At the DFT-LDA level, Hf3Zr3CN (P3) (m/n superlattice, m = 1, n = 1) shows a calculated energy band gap of 0.0 eV.
At the rev-vdW-DF2 level, GePoS (P21/m) shows a formation energy of -0.1 eV per atom.